First-principles data

r²SCAN run on ScSn2 (Fd-3m) finished: density of states within about 0.2 eV of the Fermi level = 1.166 states/eV per atom
LDA run on B2 IrAl (Pm-3m), -1% uniaxial strain along [111] (remark: doubtful) finished: density of states within about 0.2 eV of the Fermi level = 0.250 states/eV per atom